When orthorhombic Pd₃B (001)/cubic GaP (110) is calculated with r²SCAN+rVV10 with HSE06 band edges (remark: this method failed a lab check: a barrier's change between two metals on one substrate), the electron barrier is 1.44 eV and the hole barrier is 0.77 eV.

We ran r²SCAN with HSE06 band edges on the MoSi₂–Si (111) interface, with Zr segregation (remark: this method failed its lab check) and found that its electron barrier is 0.63 eV and its hole barrier is 0.49 eV.

When cubic V₃Sn (100)/orthorhombic Ca₂Ge (001) is calculated with r²SCAN+rVV10 with HSE06 band edges (remark: this method failed a lab check: a barrier's change between two metals on one substrate), the electron barrier is 0.73 eV and the hole barrier is -0.04 eV.

We ran r²SCAN+rVV10 with HSE06 band edges on hexagonal Ti (0001)/monoclinic ScAl₃N₄ (010) [wurtzite (11-20)] (remark: this method failed a lab check: a barrier's change between two metals on one substrate) and found that its electron barrier is 1.93 eV and its hole barrier is 3.11 eV.

We ran r²SCAN with HSE06 band edges on the ErSi–Si (001) interface, with Al segregation (remark: this method failed its lab check; 4f levels left out) and found that its electron barrier is 0.54 eV and its hole barrier is 0.58 eV.

We ran r²SCAN with HSE06 band edges on the Sr–c-BN (110) interface (remark: this method failed its lab check) and found that its electron barrier is 1.60 eV and its hole barrier is 4.18 eV.

We ran r²SCAN+rVV10 with HSE06 band edges on cubic HoTl (110)/cubic Gd₂Ti₂O₇ (110) (remark: this method failed a lab check: a barrier's change between two metals on one substrate; 4f levels left out) and found that its electron barrier is 0.48 eV and its hole barrier is 4.01 eV.

We ran r²SCAN+rVV10 with HSE06 band edges on cubic Ta (111)/trigonal CaMg₂N₂ (0001) (remark: this method failed a lab check: a barrier's change between two metals on one substrate) and found that its electron barrier is 1.03 eV and its hole barrier is 2.28 eV.

When Pd (111)/scheelite-type HfGeO₄ (112) is calculated with r²SCAN+rVV10 with HSE06 band edges, the electron barrier is 3.21 eV.

When cubic ThGe (100)/HfO₂ (100) [Pca2₁] is calculated with r²SCAN+rVV10 with HSE06 band edges (remark: this method failed a lab check: a barrier's change between two metals on one substrate), the electron barrier is 1.57 eV and the hole barrier is 4.47 eV.

When cubic Nb₃Sn (110)/cubic SiC₂N₄ (110) is calculated with r²SCAN+rVV10 with HSE06 band edges (remark: this method failed a lab check: a barrier's change between two metals on one substrate), the electron barrier is 2.75 eV and the hole barrier is 2.82 eV.

When the In (101)/monolayer WSi₂N₄ contact is calculated with r²SCAN+rVV10 with HSE06 band edges (remark: this method failed a lab check: a barrier's change between two contacts, against spectra), the electron barrier is 0.772 eV and the hole barrier is 1.922 eV.